Simulation summary

the aqueous equilibrium [As(C2H4NO2)(OH)2] + H2O ⇌ [As(C2H4NO2)(OH)3]⁻ + H⁺ (ligand, in any protonation state: glycinate) was studied in DLPNO-CCSD(T)/CBS//B3LYP-D4 plus ωB97M-V/SMD solvation with no outer waters and a literature proton hydration energy (remark: the same calculation in ωB97M-V/SMD missed its lab check; the method's mean absolute error on like measurements is 4.4 log units), where its pK_a at 25 °C equals 10.5.
Within ωB97M-V/C-PCM//B3LYP-D4 with no outer waters and a literature proton hydration energy, the aqueous reaction [Ag(C₃H₂O₄)(H₂O)₂]⁻ → [Ag(C₃H₂O₄)(OH)]²⁻ + H₂O + H⁺ (ligand, in any protonation state: malonate) (remark: the same calculation in ωB97M-V/SMD missed its lab check) is found to have a pK_a at 25 °C of 13.8.
the reaction [Te(C₃H₂O₄)(OH)₅]⁻(aq) ⇌ [TeO(C₃H₂O₄)(OH)₄]²⁻(aq) + H⁺(aq) (ligand, in any protonation state: malonate) was studied in r2SCAN-D4/SMD//B3LYP-D4 with no outer waters and a literature proton hydration energy (remark: the same calculation in ωB97M-V/SMD missed its lab check; the method's mean absolute error on like measurements is 4.0 log units), where its pK_a at 25 °C equals 8.4.
Within ωB97M-V/SMD//B3LYP-D4 with 12 explicit outer waters, the dissociation of aqueous [Zr(C₃H₂O₄)₂(H₂O)₄] into [Zr(C₃H₂O₄)₂(OH)(H₂O)₂]⁻, H⁺ and H₂O (ligand, in any protonation state: malonate) (remark: this method missed its lab check; the method's mean absolute error on like measurements is 1.6 log units) is found to have a pK_a at 25 °C of 2.5 and a ΔrG° at 25 °C of 14.4 kJ/mol.
the reaction [TeO(HO₂)₂(OH)₃]⁻(aq) ⇌ [TeO₂(HO₂)₂(OH)₂]²⁻(aq) + H⁺(aq) (ligand, in any protonation state: peroxide) was studied in r2SCAN-D4/SMD//B3LYP-D4 with 12 explicit outer waters (remark: the same calculation in ωB97M-V/SMD missed its lab check; the method's mean absolute error on like measurements is 2.6 log units), where its pK_a at 25 °C equals 8.2.
the dissociation of [Pd(C₂H₄NO₂)(H₂O)₂]⁺ into [Pd(C₂H₄NO₂)(OH)(H₂O)] and H⁺ in aqueous solution (ligand, in any protonation state: glycinate) was studied in ωB97M-V/C-PCM//B3LYP-D4 with no outer waters and a literature proton hydration energy (remark: the same calculation in ωB97M-V/SMD missed its lab check; a structure keeps a stray imaginary mode), where its pK_a at 25 °C equals 2.1.
Within LC-ωPBE-D3(BJ)/SMD//B3LYP-D4 with no outer waters and a literature proton hydration energy, [Cr(NH₂OH)(H₂O)₅]³⁺(aq) ⇌ [Cr(NH₂OH)(OH)(H₂O)₄]²⁺(aq) + H⁺(aq) (ligand, in any protonation state: hydroxylamine) (remark: the same calculation in ωB97M-V/SMD missed its lab check; the method's mean absolute error on like measurements is 4.1 log units) is found to have a pK_a at 25 °C of -2.2.
[La(C₅H₇O₂)(H₂O)₇]²⁺ = [La(C₅H₇O₂)(OH)(H₂O)₅]⁺ + H₂O + H⁺ (aqueous) (ligand, in any protonation state: acetylacetonate) was studied in ωB97M-V/SMD//B3LYP-D4 with 12 explicit outer waters (remark: this method missed its lab check; the method's mean absolute error on like measurements is 1.6 log units), where its pK_a at 25 °C equals 11.6 and its ΔrG° at 25 °C equals 66.1 kJ/mol.
the deprotonation of [Pt(C₂O₄)(H₂O)₂] to [Pt(C₂O₄)(OH)(H₂O)]⁻ and H⁺ in aqueous solution (ligand, in any protonation state: oxalate) was studied in r2SCAN-D4/SMD//B3LYP-D4 with no outer waters and a literature proton hydration energy (remark: the same calculation in ωB97M-V/SMD missed its lab check; the method's mean absolute error on like measurements is 4.0 log units), where its pK_a at 25 °C equals 3.0.
the reaction [Co(C₁₀H₁₃N₂O₈)(H₂O)]⁻(aq) ⇌ [Co(C₁₀H₁₂N₂O₈)(H₂O)]²⁻(aq) + H⁺(aq) (ligand, in any protonation state: ethylenediaminetetraacetate) was studied in LC-ωPBE-D3(BJ)/SMD//B3LYP-D4 with no outer waters and a literature proton hydration energy (remark: the same calculation in ωB97M-V/SMD missed its lab check; the method's mean absolute error on like measurements is 4.1 log units), where its pK_a at 25 °C equals 5.2.
Within ωB97M-V/C-PCM//B3LYP-D4 with no outer waters and a literature proton hydration energy, the dissociation of aqueous [Hf(HPO₄)(H₂PO₄)(OH)(H₂O)₃] into [Hf(HPO₄)₂(OH)(H₂O)₂]⁻, H⁺ and H₂O (ligand, in any protonation state: phosphate) (remark: the same calculation in ωB97M-V/SMD missed its lab check) is found to have a pK_a at 25 °C of -0.1.
Within r2SCAN-D4/SMD//B3LYP-D4 with no outer waters and a literature proton hydration energy, the loss of H⁺ from [La(C₂H₄NO₂)(H₂O)₈]²⁺ to form [La(C₂H₄NO₂)(OH)(H₂O)₇]⁺ in aqueous solution (ligand, in any protonation state: glycinate) (remark: the same calculation in ωB97M-V/SMD missed its lab check; the method's mean absolute error on like measurements is 4.0 log units) is found to have a pK_a at 25 °C of 11.8.
[Fe(C₂H₃N₃)₂(H₂O)₄]³⁺(aq) ⇌ [Fe(C₂H₃N₃)₂(OH)(H₂O)₃]²⁺(aq) + H⁺(aq) (ligand, in any protonation state: 1,2,4-triazole) was studied in PBE0-D3(BJ)/SMD//B3LYP-D4 with 12 explicit outer waters (remark: the same calculation in ωB97M-V/SMD missed its lab check; the method's mean absolute error on like measurements is 2.2 log units), where its pK_a at 25 °C equals -1.4.
[Co(C₆H₅N₃)(H₂O)₅]³⁺(aq) ⇌ [Co(C₆H₅N₃)(OH)(H₂O)₄]²⁺(aq) + H⁺(aq) (ligand, in any protonation state: benzotriazole) was studied in r2SCAN-D4/SMD//B3LYP-D4 with no outer waters and a literature proton hydration energy (remark: the same calculation in ωB97M-V/SMD missed its lab check; the method's mean absolute error on like measurements is 4.0 log units), where its pK_a at 25 °C equals -4.1.
the aqueous equilibrium [Bi(C6H4O2)(H2O)3]⁺ ⇌ [Bi(C6H4O2)(OH)(H2O)2] + H⁺ (ligand, in any protonation state: catecholate) was studied in ωB97M-V/SMD//B3LYP-D4 with 12 explicit outer waters (remark: this method missed its lab check; the method's mean absolute error on like measurements is 1.6 log units), where its pK_a at 25 °C equals 3.6 and its ΔrG° at 25 °C equals 20.3 kJ/mol.
the acid dissociation [Sr(C₂H₃O₂)(H₂O)₈]⁺(aq) ⇌ [Sr(C₂H₃O₂)(OH)(H₂O)₆](aq) + H₂O + H⁺(aq) (ligand, in any protonation state: acetate) was studied in PBE0-D3(BJ)/SMD//B3LYP-D4 with no outer waters and a literature proton hydration energy (remark: the same calculation in ωB97M-V/SMD missed its lab check; the method's mean absolute error on like measurements is 4.1 log units), where its pK_a at 25 °C equals 16.6.